When Mg8Rh2Au in C2/m is calculated with r2SCAN+SOC (remark: doubtful: it includes the strain energy of another functional's geometry), the formation energy is -0.38 eV per atom.
When BaOsCoO6 in P312 is calculated with HSE06, the formation energy is -1.51 eV per atom.
We ran MACE-MPA-0 (machine-learned potential) on Pd6Ga8Al in R-3 and found that its formation energy is -0.56 eV per atom.
We ran optPBE-vdW on InGa3PAs3 in P1 (remark: doubtful: it includes the strain energy of another functional's geometry) and found that its formation energy is -0.29 eV per atom.
When Ca9Te2SeC9 in P-62m is calculated with PBEsol, the formation energy is -0.51 eV per atom.
We ran rVV10 on VPt2S4Te2 in C2/m and found that its formation energy is -0.41 eV per atom.
We ran MACE-MPA-0 (machine-learned potential) on ScAuIn in P-6m2 and found that its formation energy is -0.57 eV per atom.
We ran BLYP on Ti3C in Immm (remark: doubtful: it includes the strain energy of another functional's geometry) and found that its formation energy is -0.49 eV per atom.
When KRuPb2O6 in P2_1/c is calculated with HSE06 (remark: doubtful: it includes the strain energy of another functional's geometry), the formation energy is -0.97 eV per atom.
We ran HSE06 on Zr4VCN4 in I4mm (remark: doubtful: it includes the strain energy of another functional's geometry) and found that its formation energy is -1.57 eV per atom.
When Ru4Rh5 in I4/mmm is calculated with vdW-DF3-opt1 (remark: doubtful: it includes the strain energy of another functional's geometry), the formation energy is 0.01 eV per atom.
We ran r2SCAN on Cu4CrFeSn2S8 in I-4m2 and found that its formation energy is -0.49 eV per atom.
We ran PBEsol on MgYSn2 in I4/mmm and found that its formation energy is -0.51 eV per atom.
We ran rev-vdW-DF2 on NbWMo3 in I4mm (remark: doubtful: it includes the strain energy of another functional's geometry) and found that its formation energy is -0.05 eV per atom.
We ran LDA on Nb2Cr3C2 in C2/m (remark: doubtful: it includes the strain energy of another functional's geometry) and found that its formation energy is -0.24 eV per atom.
We ran r2SCAN on Ti2VSi2 in P4/mbm and found that its formation energy is -0.74 eV per atom.
When TaIrZn2 in I-4m2 is calculated with LDA (remark: doubtful: it includes the strain energy of another functional's geometry), the formation energy is -0.26 eV per atom.
We ran LDA on Sr2Na4Se3S in Cm (remark: doubtful: it includes the strain energy of another functional's geometry) and found that its formation energy is -1.50 eV per atom.
We ran WC on Ti2MoMn3 in P4/mmm (remark: doubtful: it includes the strain energy of another functional's geometry) and found that its formation energy is -0.23 eV per atom.
We ran r2SCAN on ZnCd3Te4 in P-43m and found that its formation energy is -0.56 eV per atom.
When La5Tl3 in I4/mcm is calculated with PET-OMAD-S (machine-learned potential), the formation energy is -0.40 eV per atom.
We ran PET-OMAD-S (machine-learned potential) on MgZr2Rh in P4mm and found that its formation energy is -0.38 eV per atom.
We ran SG4 on Pb3SnS3Se in R3m (remark: doubtful: it includes the strain energy of another functional's geometry) and found that its formation energy is -0.47 eV per atom.
We ran AM05 on Cu3In in P6_3/mmc (remark: doubtful: it includes the strain energy of another functional's geometry) and found that its formation energy is -0.01 eV per atom.